compound & case & method & remark & result \\
\hline
SiO2/Si3N4 (model 2) & N atom (bonded to 3 Si at 1.72 to 1.93 Å; 1.9 Å from the defect's centre; 1.3 Å into the amorphous Si3N4 from the interface) at a Si dangling bond (backed by three N) (charge -1; 2.3 Å into the amorphous Si3N4 from the interface) in a stack & HSE & one small model of the interface & IAO partial charge on N in the ground state -1.08 e \\
Mo(110) clean surface & reaction aniline → NHPh* + H* (dissociative adsorption), slab model with a 1.12 nm² lateral cell & RPBE//r2SCAN+rVV10 & r2SCAN+rVV10 missed its lab check on barriers & activation energy with respect to the adsorbed reactant 0.86 eV; transition-state energy relative to the separated reactants -0.42 eV; reverse barrier 0.87 eV \\